Calculated properties

Within rVV10, trigonal S2Se2SnTa (space group P3m1) is found to have a mean density of states in a window of roughly ±0.2 eV centred on EF of 0.568 states/eV per atom.
MnOsAl (space group P4/nmm) (-2% uniaxial strain along [100]) was studied in optB88-vdW, where its mean density of states in a window of roughly ±0.2 eV centred on EF equals 0.847 states/eV per atom.
Ti2VGe6 (space group C222) was studied in AM05, where its mean density of states in a window of roughly ±0.2 eV centred on EF equals 0.396 states/eV per atom.
WPd4 (space group I4/m) (on the lattice of WNi4) was studied in HSE06, where its mean density of states in a window of roughly ±0.2 eV centred on EF equals 0.468 states/eV per atom.
hexagonal RuY (space group P63/mmc) was studied in r2SCAN, where its mean density of states in a window of roughly ±0.2 eV centred on EF equals 0.399 states/eV per atom, its mean Fermi speed equals 6.861 10⁵ m/s, its direction-averaged Drude plasma frequency equals 5.361 eV, its free-carrier plasma energy in the ab plane equals 2.658 eV, its ħω_p,c equals 8.490 eV and its direction-averaged ρλ equals 14.92 10⁻¹⁶ Ω m².
Within HSE06+D3(BJ), Ta2Se (space group P4/nmm) (+2% biaxial strain in the (001) plane) is found to have a mean density of states in a window of roughly ±0.2 eV centred on EF of 0.428 states/eV per atom, a strain energy of 18.78 meV/atom and an average in-plane normal stress (+ tensile, − compressive) of 8.139 GPa.
Within HSE06, HfTiMoPt (space group P4mm) is found to have a mean density of states in a window of roughly ±0.2 eV centred on EF of 0.487 states/eV per atom and a mean Fermi speed of 4.992 10⁵ m/s.
Within LDA, VMnIrNi (space group Pmmm) (remark: doubtful) is found to have a mean density of states in a window of roughly ±0.2 eV centred on EF of 0.920 states/eV per atom, a mean Fermi speed of 2.950 10⁵ m/s, a degree of spin polarisation around EF of 2.56 % and a maximum site-projected spin moment of 1.998 Bohr magnetons.
TiMoCSi (space group Pmm2) was studied in PBEsol, where its mean density of states in a window of roughly ±0.2 eV centred on EF equals 0.577 states/eV per atom, its modulus of rigidity (Hill average) equals 79.97 GPa, its aggregate Young's modulus Y (VRH) equals 210.3 GPa, its isotropic Poisson ratio (VRH) equals 0.315, its polycrystalline longitudinal sound velocity equals 7.102 km/s and its shear sound speed (polycrystalline) equals 3.693 km/s.
Within HSE06, cubic CaMg (space group Pm-3m) (constrained to the CaZn lattice) is found to have a mean density of states in a window of roughly ±0.2 eV centred on EF of 0.690 states/eV per atom and a mean Fermi speed of 6.608 10⁵ m/s.
cubic FeHfInIr (space group F-43m) (+2.4% (110) biaxial strain) was studied in AM05, where its mean density of states in a window of roughly ±0.2 eV centred on EF equals 0.319 states/eV per atom and its mean Fermi speed equals 2.340 10⁵ m/s.
Within LDA, cubic Fe2InMn (space group Fm-3m) (remark: not the ground state) is found to have a mean density of states in a window of roughly ±0.2 eV centred on EF of 0.646 states/eV per atom, a mean Fermi speed of 1.632 10⁵ m/s, a degree of spin polarisation around EF of 76.95 % and a maximum site-projected spin moment of 2.509 Bohr magnetons.